Calculated properties

r2SCAN on r2SCAN+rVV10 geometries run on clean GaN(10-10) surface, surface Ga atom (bonded to 3 N, and to O of the adsorbate; level with the adsorbate-free surface's top heavy atom) beside intact adsorbed O2, coverage = 1.01/nm2 finished: net Bader charge of the gallium atom in the ground state = 1.68 e, Bader charge on Ga in the core-hole state, including the charge of the hole = 2.00 e